Calculated properties

compound  space group  method  net magnetic moment μ [Bohr magnetons per atom]
Ni4B3  C2/c, #15  r2SCAN meta-GGA  0.00
Ca5Ag12CdTe12  C2/m, #12  HSEsol  0.00